First-principles data

r²SCAN run on Zr3Cu3O (Fd-3m) finished: elastic constant (C11) = 245 GPa, elastic constant (C12) = 110 GPa, elastic constant (C44) = 68.4 GPa
r²SCAN run on BaNi₂In₅ (Immm) finished: elastic constant (C44) = 32.7 GPa, elastic constant (C55) = 38.8 GPa, elastic constant (C66) = 46.8 GPa